DFT (r2SCAN) gives a Zn atom (bonded to 4 O; 3.43 Å from the defect) at interstitial H (charge +1; as a hydroxyl; nearest metals Ga at 2.5 Å, In at 2.7 Å, In at 2.7 Å, In at 2.8 Å and Zn at 3.1 Å) in amorphous InGaZnO4 of low density (5.53 g/cm³) (remark: such values missed their lab check; a learned potential made the glass) a quadrupole coupling C_Q of ⁶⁷Zn of 25.0 MHz and a field-gradient asymmetry η of 0.20.